compound, symmetry, case, functional, remark, result
TiNb2Al2, P4/mbm, -, hybrid DFT (HSE06), -, DOS within ~0.2 eV of E_F 0.508 states/eV per atom
ZnNa3F6, R3, on the lattice of Na3HgF6, DFT (r2SCAN), "doubtful: the average over energy may be far from the value at the Fermi level itself, and can even change the other way", DOS within ~0.2 eV of E_F 1.038 states/eV per atom
Cu2In, Cmcm, -, DFT (r2SCAN), -, DOS within ~0.2 eV of E_F 0.266 states/eV per atom; directionally averaged bare plasma frequency 7.863 eV; direction-averaged resistivity scaling figure of merit (ρ_0λ) 9.513 10⁻¹⁶ Ω m²
InCuMg, F-43m, -, MS2, -, DOS within ~0.2 eV of E_F 0.389 states/eV per atom; mean carrier speed at the Fermi energy 10.96 10⁵ m/s
AlNiCo2, P4/mmm, at 6 GPa, DFT-PBEsol, -, DOS within ~0.2 eV of E_F 1.215 states/eV per atom; mean carrier speed at the Fermi energy 1.888 10⁵ m/s; spin polarization around the Fermi energy -68.33 %; maximum spin magnetic moment on a single atom 1.277 μB
Au2PdIn, I4/mmm, -, DFT (LDA), -, DOS within ~0.2 eV of E_F 0.356 states/eV per atom; mean carrier speed at the Fermi energy 9.725 10⁵ m/s
IrCeSi3, I4mm, on the lattice of LuIrSi3, DFT-PBEsol, -, DOS within ~0.2 eV of E_F 1.071 states/eV per atom
Al5N2As3, Cm, -, DFT (r2SCAN), -, DOS within ~0.2 eV of E_F 0.020 states/eV per atom